Computed values

## GaIn3O (space group Pm-3m, No. 221), fixed Y3GaO cell
MACE-MPA-0 (machine-learned potential) results
bulk modulus: 33 GPa